We ran PBE0-D3(BJ)//ωB97X-D3(BJ) on the gas-phase EI fragmentation pathway WF4(NH2) + e⁻ → [WF4]⁺ + NH2 + 2e⁻ (remark: not checked against measurements) and found that its thermochemical threshold Eth(0 K) is 12.52 eV.
When dissociative electron capture by MoCl5(OH) in the gas phase giving MoCl5 + OH⁻ is calculated with B2GP-PLYP-D3(BJ)//ωB97X-D3(BJ) (remark: not checked against measurements), the thermochemical threshold Eth(0 K) is 0.44 eV.
We ran ωB97M-V//ωB97X-D3(BJ) on dissociative electron capture by gaseous TiHCl3 to give TiHCl2⁻ and atomic chlorine (remark: not checked against measurements; unsure, as CCSD(T) disagrees) and found that its thermochemical threshold Eth(0 K) is 2.10 eV.
We ran CCSD(T)//ωB97X-D3(BJ) on the gas-phase dissociative ionization e⁻ + BHF2 → BF2 + H⁺ + 2 e⁻ (remark: not checked against measurements) and found that its thermochemical threshold Eth(0 K) is 18.24 eV.
When the dissociative ionization channel e⁻ + GeH2(PH3)(g) → GeH2⁺(g, loosely bound fragments) + PH3(g) + 2 e⁻ is calculated with B2GP-PLYP-D3(BJ)//ωB97X-D3(BJ) (remark: not checked against measurements), the thermochemical threshold Eth(0 K) is 9.63 eV.
We ran r2SCAN-D4//ωB97X-D3(BJ) on the gas-phase dissociative electron attachment e⁻ + Ge(SiMe3)Cl3 → GeCl3 + SiMe3⁻ (remark: not checked against measurements) and found that its thermochemical threshold Eth(0 K) is 2.50 eV.
We ran B2GP-PLYP-D3(BJ)//ωB97X-D3(BJ) on the gas-phase dissociative ionization e⁻ + SnF3Br → SnF2Br⁺ + F + 2 e⁻ (remark: not checked against measurements) and found that its thermochemical threshold Eth(0 K) is 13.80 eV.
We ran B2GP-PLYP-D3(BJ)//ωB97X-D3(BJ) on dissociative electron capture by gaseous IrClBr3 to give IrBr3⁻ and atomic chlorine (remark: not checked against measurements; a ground state's spin is unsure) and found that its thermochemical threshold Eth(0 K) is -0.90 eV.
We ran ωB97M-V//ωB97X-D3(BJ) on the gas-phase dissociative electron attachment e⁻ + CH2FI → CHFI⁻ + H (remark: not checked against measurements) and found that its thermochemical threshold Eth(0 K) is 2.61 eV.
When the gas-phase dissociative ionization e⁻ + Ga(C5Me5)Me2 → Ga(C5Me5)Me + CH3⁺ + 2 e⁻ is calculated with PBE0-D3(BJ)//ωB97X-D3(BJ) (remark: not checked against measurements), the thermochemical threshold Eth(0 K) is 12.93 eV.
When the gas-phase dissociative electron attachment e⁻ + CBr2I2 → CBrI2⁻ + Br is calculated with B2GP-PLYP-D3(BJ)//ωB97X-D3(BJ) (remark: not checked against measurements), the thermochemical threshold Eth(0 K) is -0.12 eV.
We ran r2SCAN-D4//ωB97X-D3(BJ) on the gas-phase ion-pair dissociation e⁻ + SeOF4 → SeOF3⁺ + F⁻ + e⁻ (remark: not checked against measurements) and found that its thermochemical threshold Eth(0 K) is 10.07 eV.
We ran B2GP-PLYP-D3(BJ)//ωB97X-D3(BJ) on the gas-phase dissociative ionization e⁻ + NHtBu → (CH3)2CNH + CH3⁺ + 2 e⁻ (parent molecule: tert-butylaminyl radical) (remark: not checked against measurements) and found that its thermochemical threshold Eth(0 K) is 10.29 eV.
We ran B2GP-PLYP-D3(BJ)//ωB97X-D3(BJ) on the gas-phase dissociative electron attachment e⁻ + TiOBr2 → TiOBr + Br⁻ (remark: not checked against measurements) and found that its thermochemical threshold Eth(0 K) is 0.85 eV.
When the reaction WO2(OH)2(g) + e⁻ → WO(OH)2(g) + O⁻(g) is calculated with PBE0-D3(BJ)//ωB97X-D3(BJ) (remark: not checked against measurements), the thermochemical threshold Eth(0 K) is 5.64 eV.
When the gas-phase ion-pair formation e⁻ + Ir(dmae)2 → Ir(dmae)⁻ + dmae⁺ (rearranged) + e⁻ (dmae: 2-dimethylaminoethoxo) is calculated with PBE0-D3(BJ)//ωB97X-D3(BJ) (remark: not checked against measurements; a ground state's spin is unsure), the thermochemical threshold Eth(0 K) is 10.03 eV.